Simulation summary

Mo segregated to the Σ3 (112)[1-10] coherent twin STGB in body-centred cubic W, replacing W, 8.13 solute atoms per nm² | r2SCAN | shortest molybdenum-tungsten distance: 2.70 Å | smallest distance between two Mo atoms: 2.74 Å | net Bader charge of the Mo solute atom: 0.12 e | normal expansion relative to the clean grain boundary: -0.02 Å